Q: What does LAK ΔSCF on r2SCAN geometries give for a Zn atom (neighbours O at 1.86, 1.99 and 2.07 Å; H at 1.67 Å; nearest metal Zn at 2.56 Å; 1.67 Å from the defect) at an O vacancy holding two H (charge 0; as two H on metals; the missing O was bonded to 1 Ga and 3 Zn; nearest metals Zn at 2.0 Å, Ga at 2.2 Å, Zn at 2.3 Å, Zn at 2.3 Å and Ga at 3.3 Å) in non-crystalline Ga-Zn oxide of metal composition Ga:Zn = 1:2 (remark: not checked against measurements; a learned potential made the glass)?
A: The core-level Zn 2p binding-energy shift (relative to its element's mean in the defect-free film) is 0.42 eV.

Task: estimate the LAK ΔSCF on r2SCAN geometries result for a Zn atom (with a share of the trapped electrons; neighbours O at 1.92, 1.97 and 2.11 Å; nearest metal Zn at 2.38 Å; 1.75 Å from the defect) at an O vacancy (charge 0; the missing O was bonded to 4 Zn; nearest metals Zn at 1.6 Å, Zn at 1.7 Å, Zn at 1.9 Å, Zn at 2.4 Å and Zn at 3.1 Å) in non-crystalline Ga-Zn oxide of metal composition Ga:Zn = 1:5 (remark: not checked against measurements; a learned potential made the glass).
Answer: core-level Zn 2p binding-energy shift (relative to its element's mean in the defect-free film) -0.67 eV

Q: What does r2SCAN ΔSCF give for a Zn atom (with a share of the trapped electrons; neighbours O at 1.95, 2.00 and 2.15 Å; nearest metal In at 2.72 Å; 1.75 Å from the defect) at an O vacancy (charge 0; the missing O was bonded to 2 In and 2 Zn; nearest metals In at 1.5 Å, Zn at 1.8 Å, Zn at 2.2 Å, Ga at 3.0 Å and In at 3.1 Å) in amorphous In-Ga-Zn oxide (In:Ga:Zn = 1:1:4) (remark: not checked against measurements; a learned potential made the glass)?
A: The core-level Zn 2p binding-energy shift (relative to its element's mean in the defect-free film) is 0.26 eV.

Q: What does r2SCAN ΔSCF give for a metal with a share of the trapped electrons at an O vacancy (charge 0) in non-crystalline Ga-Zn oxide of metal composition Ga:Zn = 1:1 (remark: not checked against measurements; a learned potential made the glass; some sites include a lasting rearrangement of the glass)?
A: The core-level Zn 2p binding-energy shift (relative to its element's mean in the defect-free film, highest of 21 sites where that is Zn) is 0.78 eV, the scatter (1σ) of the core-level Zn 2p binding-energy shift (over 21 sites where that is Zn) is 0.29 eV, the core-level Zn 2p binding-energy shift (relative to its element's mean in the defect-free film, mean over the 5 sites where it's bonded to 2 O) is 0.38 eV and the core-level Zn 2p binding-energy shift (relative to its element's mean in the defect-free film, mean over the 16 sites where it's bonded to 3 O) is 0.09 eV.

Q: What does r2SCAN ΔSCF on HSE06 geometries give for a Zn atom (bonded to 3 O at 1.95 to 2.00 Å; 2.2 Å from the defect's centre; 1.5 Å into the amorphous InGaZn4O7 from the interface) at an O vacancy with added 2 H (charge +4; 0.5 Å into the amorphous InGaZn4O7 from the interface) in a stack of a-HfO2/a-InGaZn4O7 stack (remark: atoms' shifts narrowly missed their lab check; one small model of the interface; includes a wider rearrangement of the stack; an unsure alignment; atoms move off their sites; the passivant doesn't stay bonded at the defect; the defect has rebonded away from its first site)?
A: The core-level Zn 2p binding-energy shift (relative to the mean line inside the amorphous InGaZn4O7 without the defect) is 0.77 eV.

Q: What does HSE06 ΔSCF on r2SCAN geometries give for a Zn atom (with a share of the trapped electrons; neighbours O at 1.94, 2.04 and 2.06 Å; nearest metal Zn at 2.44 Å; 4.71 Å from the defect) at interstitial H (charge -1; as a hydroxyl; nearest metals Zn at 2.6 Å, In at 2.6 Å, In at 2.9 Å, In at 2.9 Å and In at 3.0 Å) in a-In–Ga–Zn–O with cation ratio In:Ga:Zn = 2:1:2 (remark: not checked against measurements; a learned potential made the glass; it may ionize in a larger cell; metals trap two of the electrons, and in HSE06 such forms are almost never as stable as charge +1; without the cell's charged background, about 0.2 eV higher per unit of positive charge)?
A: The core-level Zn 2p binding-energy shift (relative to its element's mean in the defect-free film) is -0.73 eV.

Q: What does r2SCAN ΔSCF on HSE06 geometries give for a Zn atom (bonded to 3 O at 1.91 to 1.97 Å and 1 F at 2.07 Å; bonded to the added F; 1.5 Å into the amorphous InGaZn4O7 from the interface) at an O vacancy with added F (charge +1; 0.3 Å into the amorphous Al2O3 from the interface) in a stack of a-Al2O3/a-InGaZn4O7 stack (remark: atoms' shifts narrowly missed their lab check; one small model of the interface)?
A: The core-level Zn 2p binding-energy shift (relative to the same atom without the defect) is 0.51 eV.

Task: estimate the LAK ΔSCF on r2SCAN geometries result for a Zn atom (neighbours O at 1.89, 1.95 and 1.99 Å; H at 1.76 Å; nearest metal Zn at 2.77 Å; 1.76 Å from the defect) at an O vacancy with one H 3.6 Å away (charge -1; as H on metal; the missing O was bonded to 2 In and 1 Zn; the metals nearest to the vacant site are In at 1.6 Å, In at 2.1 Å, In at 2.2 Å, Zn at 2.6 Å and Zn at 3.1 Å) in a-In–Ga–Zn–O with cation ratio In:Ga:Zn = 3:1:1 (remark: not checked against measurements; a learned potential made the glass; it may ionize in a larger cell; metals trap two of the electrons, and in HSE06 such forms are almost never as stable as charge +1; without the cell's charged background, about 0.2 eV higher per unit of positive charge).
Answer: core-level Zn 2p binding-energy shift (relative to its element's mean in the defect-free film) 0.86 eV

Task: estimate the r2SCAN ΔSCF result for a Zn atom (neighbours O at 1.92, 1.93, 1.93 and 2.25 Å; nearest metal In at 3.23 Å; 2.86 Å from the defect) at interstitial H (charge +1; as a hydroxyl; nearest metals In at 2.5 Å, In at 2.6 Å, Zn at 2.7 Å, In at 2.8 Å and Zn at 2.9 Å) in amorphous In-Zn oxide (In:Zn = 2:1) (remark: not checked against measurements; a learned potential made the glass; without the cell's charged background, about 0.2 eV higher per unit of positive charge).
Answer: core-level Zn 2p binding-energy shift (relative to its element's mean in the defect-free film) 0.12 eV

Task: estimate the r2SCAN ΔSCF result for a Zn atom (neighbours O at 1.96, 1.96 and 1.97 Å; H at 1.62 Å; nearest metal Ga at 2.91 Å; 1.62 Å from the defect) at an O vacancy holding two H (charge 0; as two H on metals; the missing O was bonded to 1 In and 2 Zn; nearest metals Zn at 2.0 Å, In at 2.0 Å, Zn at 2.3 Å, In at 3.2 Å and Ga at 3.5 Å) in a-In–Ga–Zn–O with cation ratio In:Ga:Zn = 3:1:2 (remark: not checked against measurements; a learned potential made the glass).
Answer: core-level Zn 2p binding-energy shift (relative to its element's mean in the defect-free film) -0.03 eV

Task: estimate the HSE06 ΔSCF on r2SCAN geometries result for the nearest metal to an H on metal at an O vacancy holding one H (charge -1; with two electrons trapped on metals) in non-crystalline In-Zn oxide of metal composition In:Zn = 1:5 (remark: not checked against measurements; a learned potential made the glass; without the cell's charged background, about 0.2 eV higher per unit of positive charge; most sites may ionize in a larger cell; some sites include a lasting rearrangement of the glass; most sites are probably less stable than at charge +1).
Answer: core-level Zn 2p binding-energy shift (relative to its element's mean in the defect-free film, mean over 16 sites where that is Zn) 0.18 eV, core-level Zn 2p binding-energy shift (relative to its element's mean in the defect-free film, lowest of 16 sites where that is Zn) -0.33 eV and core-level Zn 2p binding-energy shift (relative to its element's mean in the defect-free film, highest of 16 sites where that is Zn) 0.64 eV

Task: estimate the LAK ΔSCF on r2SCAN geometries result for a metal with a share of the trapped electrons at an O vacancy holding one H (charge -1; with two electrons trapped on metals) in a-In–Ga–Zn–O with cation ratio In:Ga:Zn = 2:1:1 (remark: not checked against measurements; a learned potential made the glass; without the cell's charged background, about 0.2 eV higher per unit of positive charge; most sites may ionize in a larger cell; some sites aren't minima in HSE06; some sites include a lasting rearrangement of the glass; most sites are probably less stable than at charge +1).
Answer: core-level Zn 2p binding-energy shift (relative to its element's mean in the defect-free film, mean over 5 sites where that is Zn) 0.16 eV, core-level Zn 2p binding-energy shift (relative to its element's mean in the defect-free film, lowest of 5 sites where that is Zn) -0.28 eV and core-level Zn 2p binding-energy shift (relative to its element's mean in the defect-free film, highest of 5 sites where that is Zn) 0.39 eV

Q: What does PBEsol ΔSCF on r2SCAN geometries give for aluminum at the zinc position in zinc-blende ZnSe (space group No. 216) (charge +1, atom: Zn with 4 Se at 2.44 to 2.51 Å, 4.0 Å from the defect) (remark: such values missed their lab check, which had only other elements)?
A: The core-level Zn 2p binding-energy shift (relative to the perfect crystal) is 0.37 eV.

Task: estimate the r2SCAN ΔSCF result for the nearest metal to an H on metal at an O vacancy holding one H (charge -1; with two electrons trapped on metals) in amorphous In-Ga-Zn oxide (In:Ga:Zn = 1:3:2) (remark: not checked against measurements; a learned potential made the glass; without the cell's charged background, about 0.2 eV higher per unit of positive charge; some sites may ionize in a larger cell; some sites aren't minima in HSE06; some sites include a lasting rearrangement of the glass; most sites are probably less stable than at charge +1).
Answer: core-level Zn 2p binding-energy shift (relative to its element's mean in the defect-free film, mean over 9 sites where that is Zn) -0.01 eV, core-level Zn 2p binding-energy shift (relative to its element's mean in the defect-free film, lowest of 9 sites where that is Zn) -0.33 eV and core-level Zn 2p binding-energy shift (relative to its element's mean in the defect-free film, highest of 9 sites where that is Zn) 0.44 eV

Q: What does r2SCAN ΔSCF give for a Zn atom (with a share of the trapped electrons; neighbours O at 1.98, 2.01 and 2.08 Å; nearest metal In at 2.68 Å; 1.86 Å from the defect) at an O vacancy holding one H (charge -1; as H on metal; the missing O was bonded to 1 In and 3 Zn; nearest metals Zn at 1.9 Å, Zn at 2.0 Å, Zn at 2.1 Å, In at 2.2 Å and Zn at 3.1 Å) in non-crystalline In-Zn oxide of metal composition In:Zn = 1:3 (remark: not checked against measurements; a learned potential made the glass; it may ionize in a larger cell; metals trap two of the electrons, and in HSE06 such forms are almost never as stable as charge +1; without the cell's charged background, about 0.2 eV higher per unit of positive charge)?
A: The core-level Zn 2p binding-energy shift (relative to its element's mean in the defect-free film) is -0.20 eV.

Q: What does HSE06 ΔSCF on r2SCAN geometries give for the silver-vacancy pair (Ag_Zn–V_S) in sphalerite (ZnS) (charge +1, atom: Zn with 3 S at 2.24 to 2.26 Å, 2.9 Å from the defect) (remark: such values missed their lab check, which had only other elements)?
A: The core-level Zn 2p binding-energy shift (relative to the perfect crystal) is 1.12 eV.

Task: estimate the LAK ΔSCF on r2SCAN geometries result for a Zn atom (neighbours O at 1.92, 1.95 and 1.98 Å; H at 1.77 Å; nearest metal In at 2.98 Å; 1.76 Å from the defect) at an O vacancy holding one H (charge -1; as H on metal; the missing O was bonded to 4 In; nearest metals In at 1.7 Å, In at 1.8 Å, In at 2.2 Å, In at 2.4 Å and Zn at 3.2 Å) in a-In–Ga–Zn–O with cation ratio In:Ga:Zn = 5:1:3 (remark: not checked against measurements; a learned potential made the glass; it may ionize in a larger cell; metals trap two of the electrons, and in HSE06 such forms are almost never as stable as charge +1; without the cell's charged background, about 0.2 eV higher per unit of positive charge).
Answer: core-level Zn 2p binding-energy shift (relative to its element's mean in the defect-free film) -0.22 eV

Q: What does HSE06 ΔSCF on r2SCAN geometries give for the yttrium-zinc pair (Y_Al–Zn_Al) in alpha-Al2O3 (charge -1, atom: Zn with 6 O at 1.91 to 2.24 Å, part of the defect) (remark: such values missed their lab check, which had only other elements)?
A: The core-level Zn 2p binding-energy shift (relative to Zn on Al's site at charge -1) is 0.13 eV.

Task: estimate the r2SCAN ΔSCF result for a Zn atom (with a share of the trapped electrons; neighbours O at 1.96, 1.99 and 2.02 Å; nearest metal Zn at 2.49 Å; 4.01 Å from the defect) at interstitial H (charge -1; as a hydroxyl; nearest metals Zn at 2.5 Å, Zn at 2.6 Å, Zn at 2.6 Å, In at 2.7 Å and In at 2.7 Å) in non-crystalline In-Zn oxide of metal composition In:Zn = 1:2 (remark: not checked against measurements; a learned potential made the glass; it may ionize in a larger cell; metals trap two of the electrons, and in HSE06 such forms are almost never as stable as charge +1; includes a lasting rearrangement of the glass; without the cell's charged background, about 0.2 eV higher per unit of positive charge).
Answer: core-level Zn 2p binding-energy shift (relative to its element's mean in the defect-free film) -0.24 eV

Task: estimate the HSE06 ΔSCF on r2SCAN geometries result for a Zn atom (with a share of the trapped electrons; neighbours O at 1.97, 2.09 and 2.22 Å; nearest metal Zn at 2.39 Å; 3.76 Å from the defect) at interstitial H (charge -1; as a hydroxyl; nearest metals Ga at 2.4 Å, Zn at 2.5 Å, Zn at 3.1 Å, Ga at 3.1 Å and Zn at 3.2 Å) in amorphous Ga-Zn oxide (Ga:Zn = 2:1) (remark: not checked against measurements; a learned potential made the glass; it may ionize in a larger cell; metals trap two of the electrons; without the cell's charged background, about 0.2 eV higher per unit of positive charge).
Answer: core-level Zn 2p binding-energy shift (relative to its element's mean in the defect-free film) -0.40 eV

Q: What does LAK ΔSCF on r2SCAN geometries give for a random atom in a-In–Ga–Zn–O with cation ratio In:Ga:Zn = 1:2:1 (in the absence of defects) (remark: not checked against measurements; a learned potential made the glass)?
A: The core-level Zn 2p binding-energy shift (relative to its element's mean in the defect-free film, mean over 16 sites) is -0.03 eV, the core-level Zn 2p binding-energy shift (relative to its element's mean in the defect-free film, lowest of 16 sites) is -0.48 eV, the core-level Zn 2p binding-energy shift (relative to its element's mean in the defect-free film, highest of 16 sites) is 0.63 eV, the scatter (1σ) of the core-level Zn 2p binding-energy shift (over 16 sites) is 0.29 eV, the core-level Zn 2p binding-energy shift (relative to its element's mean in the defect-free film, mean over the 12 sites where it's bonded to 4 O) is 0.02 eV and the core-level Zn 2p binding-energy shift (relative to its element's mean in the defect-free film, mean over the 3 sites where it's bonded to 5 O) is -0.25 eV.

Q: What does HSE06 ΔSCF on r2SCAN geometries give for a Zn atom (with a share of the trapped electrons; neighbours O at 1.95, 1.98 and 2.05 Å; nearest metal In at 2.64 Å; 1.61 Å from the defect) at an O vacancy (charge 0; the missing O was bonded to 3 In and 1 Zn; nearest metals Zn at 1.6 Å, In at 2.0 Å, In at 2.0 Å, In at 2.9 Å and In at 3.1 Å) in non-crystalline In-Zn oxide of metal composition In:Zn = 1:1 (remark: not checked against measurements; a learned potential made the glass)?
A: The core-level Zn 2p binding-energy shift (relative to its element's mean in the defect-free film) is 0.31 eV.

Task: estimate the LAK ΔSCF on r2SCAN geometries result for a Zn atom (neighbours O at 1.88, 2.00 and 2.08 Å; H at 1.62 Å; nearest metal In at 2.82 Å; 1.62 Å from the defect) at interstitial H (charge -1; as H on metal; nearest metals Zn at 1.6 Å, In at 1.9 Å, Zn at 2.4 Å, Zn at 2.5 Å and Ga at 2.9 Å) in a-In–Ga–Zn–O with cation ratio In:Ga:Zn = 2:1:3 (remark: not checked against measurements; a learned potential made the glass; usually not the lowest form at this charge; without the cell's charged background, about 0.2 eV higher per unit of positive charge).
Answer: core-level Zn 2p binding-energy shift (relative to its element's mean in the defect-free film) 0.33 eV

Task: estimate the PBEsol ΔSCF on HSE06 geometries result for a Zn atom (bonded to 4 O at 1.96 to 2.08 Å; 2.0 Å from the defect's centre; 0.1 Å into the amorphous In3GaZn2O8 from the interface) at an O vacancy (charge +2; 0.4 Å into the amorphous HfO2 from the interface) in a stack of a-HfO2/a-In3GaZn2O8 stack (remark: atoms' shifts narrowly missed their lab check; one small model of the interface; includes a wider rearrangement of the stack; atoms move off their sites).
Answer: core-level Zn 2p binding-energy shift (relative to the same atom without the defect) 0.38 eV, initial-state part of the Zn 2p shift (relative to the same atom without the defect) 0.48 eV and final-state (screening) part of the Zn 2p shift (relative to the same atom without the defect) -0.10 eV

Q: What does r2SCAN ΔSCF give for a Zn atom (neighbours O at 1.97, 2.00 and 2.15 Å; H at 1.60 Å; nearest metal Zn at 2.77 Å; 1.6 Å from the defect) at interstitial H (charge -1; as H on metal; nearest metals Zn at 1.6 Å, Zn at 1.7 Å, In at 3.1 Å, In at 3.4 Å and Zn at 3.4 Å) in a-In–Ga–Zn–O with cation ratio In:Ga:Zn = 5:1:6 (remark: not checked against measurements; a learned potential made the glass; usually not the lowest form at this charge; includes a lasting rearrangement of the glass; without the cell's charged background, about 0.2 eV higher per unit of positive charge)?
A: The core-level Zn 2p binding-energy shift (relative to its element's mean in the defect-free film) is 0.74 eV.

Task: estimate the r2SCAN ΔSCF result for a Zn atom (neighbours O at 1.93, 2.04, 2.07, 2.22, 2.40 and 2.41 Å; nearest metal Ga at 2.98 Å) in amorphous Ga-Zn oxide (Ga:Zn = 5:1) (defect-free, quenched sample 3) (remark: not checked against measurements; a learned potential made the glass).
Answer: core-level Zn 2p binding-energy shift (relative to its element's mean in the defect-free film) 0.10 eV

Q: What does r2SCAN ΔSCF give for a Zn atom (neighbours O at 1.99, 2.00 and 2.03 Å; H at 1.73 Å; nearest metal Zn at 2.73 Å; 1.73 Å from the defect) at an O vacancy with one H 2.3 Å away (charge +1; as H on metal; the missing O was bonded to 1 In, 1 Ga and 1 Zn; the metals nearest to the vacant site are In at 2.1 Å, Zn at 2.4 Å, Ga at 3.3 Å, In at 3.5 Å and Zn at 3.7 Å) in a-InGaZnO4 (low density, 5.24 g/cc) (remark: not checked against measurements; a learned potential made the glass; includes a lasting rearrangement of the glass; without the cell's charged background, about 0.2 eV higher per unit of positive charge)?
A: The core-level Zn 2p binding-energy shift (relative to its element's mean in the defect-free film) is 0.28 eV.

Task: estimate the LAK ΔSCF on r2SCAN geometries result for a Zn atom (neighbours O at 1.89, 1.96, 1.97 and 2.10 Å; nearest metal Zn at 2.88 Å) in amorphous In-Ga-Zn oxide (In:Ga:Zn = 1:3:6) (defect-free, quenched sample 8) (remark: not checked against measurements; a learned potential made the glass).
Answer: core-level Zn 2p binding-energy shift (relative to its element's mean in the defect-free film) -0.53 eV

Task: estimate the r2SCAN ΔSCF result for the gallium-zinc pair (Ga_Al–Zn_Al) in wurtzite AlN (space group No. 186) (charge -1, atom: Zn with 4 N at 2.01 to 2.03 Å, part of the defect) (remark: such values missed their lab check, which had only other elements).
Answer: core-level Zn 2p binding-energy shift (relative to Zn on Al's site at charge -1) -0.01 eV, initial-state part of the Zn 2p shift (relative to Zn on Al's site at charge -1) 0.01 eV and final-state (screening) part of the Zn 2p shift (relative to Zn on Al's site at charge -1) -0.02 eV

Q: What does r2SCAN ΔSCF give for a Zn atom (neighbours O at 1.91, 1.91 and 2.09 Å; H at 1.64 Å; nearest metal Zn at 3.05 Å; 1.64 Å from the defect) at interstitial H (charge -1; as H on metal; nearest metals Zn at 1.6 Å, In at 1.9 Å, In at 2.8 Å, Ga at 3.1 Å and In at 3.4 Å) in amorphous In-Ga-Zn oxide (In:Ga:Zn = 3:2:1) (remark: not checked against measurements; a learned potential made the glass; usually not the lowest form at this charge; includes a lasting rearrangement of the glass; without the cell's charged background, about 0.2 eV higher per unit of positive charge)?
A: The core-level Zn 2p binding-energy shift (relative to its element's mean in the defect-free film) is -0.03 eV.

Q: What does HSE06 ΔSCF give for a Zn atom (bonded to 2 O at 1.91 to 1.93 Å and 1 N at 1.92 Å; bonded to the added N; 1.0 Å into the amorphous InGaZnO4 from the interface) at an O vacancy with 2 N in place of 2 O beside it (charge 0; 2.6 Å into the amorphous InGaZnO4 from the interface) in a stack of amorphous SiO2 on amorphous InGaZnO4 (model 2) (remark: atoms' shifts narrowly missed their lab check; one small model of the interface; includes a wider rearrangement of the stack; atoms move off their sites)?
A: The core-level Zn 2p binding-energy shift (relative to the mean line inside the amorphous InGaZnO4 without the defect) is 0.00 eV.